r²SCAN run on GaPdY (100) [Pnma, orthorhombic], terminated by half a layer of Y, with Y beneath and, on the other side, terminated by half a layer of Y, with Ga beneath finished: mean surface energy = 1.42 J/m², mean tensile surface stress averaged over directions = 0.7 N/m